Q: What does PBEsol, harmonic give for tetragonal HfTcRuSb in P4/nmm (element: Sb)?
A: The PBEsol rms displacement of Sb along one axis at 298 K is 0.057 Å.

Task: estimate the PBEsol, harmonic result for monoclinic Li3ZnSbO5 in Cm (element: Sb).
Answer: PBEsol rms displacement of Sb along one axis at 298 K 0.063 Å

Task: estimate the PBEsol, harmonic result for hexagonal LiZnSb in P63mc (element: Sb).
Answer: PBEsol rms displacement of Sb along one axis at 298 K 0.101 Å